DFT results

At the r²SCAN level, GaAsO3 (Cm, no. 8) shows a mean atomic volume of 12.5 Å³ per atom.
According to r²SCAN+rVV10, Tl3ScPu2Te6 (C2/m, no. 12) has an unsigned on-site spin magnetic moment (Pu, w/ SOC) of 4.78 μ_B.
At the r²SCAN level, FeCo2PtN (P4/mmm, no. 123) shows a net magnetic moment μ of 1.32 Bohr magnetons per atom.
According to r²SCAN+U+rVV10, CeMnI6 (P-31m, no. 162) has a mean Bader atomic volume of cerium of 20.2 Å^3, a mean Bader atomic volume of manganese of 13.5 Å^3 and a mean Bader atomic volume of iodine of 48.4 Å^3.
At the r²SCAN+rVV10 level, TlSbO3 (P6322) shows a ΔH_f of -1.43 eV atom⁻¹.
At the HSE level, HgScTc2O8 (P-3m1, no. 164) shows a calculated spin-resolved band gap (one channel) of 1.70 eV.
According to r²SCAN+rVV10, Cd3Ga2Cl8 (C2/m, no. 12) has a mean atomic volume of 27.3 Å³ per atom.
At the r²SCAN level, ScNiIrZn (Pmmm) shows a C44 of 101 GPa, a C55 of 93.1 GPa and a C66 of 79.9 GPa.
According to r²SCAN shifted to the HSE06 gap, RbAmO2(CO3) (P63/mmc) has a RI at 589 nm (polarization ⊥ c) of 1.84 and a refractive index n_c at 589 nm of 1.92.
According to r²SCAN, Y4Al2O (I4/mmm) has a small-sphere absorption in water over the 400–700 nm range of 24 μm²/μm³ and a small-sphere absorption in water over the 700–1350 nm range of 6.0 μm²/μm³.
According to r²SCAN, Ni2Zn2Ga (C2/m, no. 12) has a C46 of -30.5 GPa.
At the r²SCAN+U+rVV10 level, Tl3Co2Cl8 (C2/m, no. 12) shows a cobalt electric field gradient (V_zz) of 3.50 ×10²¹ V/m², a (V_xx − V_yy)/V_zz at the Co site of 0.29, a magnitude of C_Q(Co) of 35.6 MHz and a position of the highest-frequency peak in the cobalt NQR spectrum of 7.56 MHz.